Ag₂MnSnS₄ (I-4) by HSE12s => theoretical widest gap near the Fermi level 1.930 eV, theoretical gap between filled and empty levels 1.930 eV, largest spin moment on one atom 4.501 μB [measured: Ag2MnSnS4 (monoclinic): band gap = 2.0 eV]
Mg₈Rh₃Au (C2/m) by r2SCAN => density 5.595 g/cm³, mean distance to the nearest neighbour 2.665 Å, lattice constant a 9.016 Å, lattice constant b 9.011 Å, lattice constant c 5.588 Å, β of the conventional cell 113.7 °
Hf5RuZn4 (P4/mmm) by vdW-DF3-opt1 => theoretical gap between filled and empty levels 0.000 eV
ditungsten boride (I4/mcm), Se at the B position, sublattice concentration 1/8 by r2SCAN+SOC => substitution energy 4.47 eV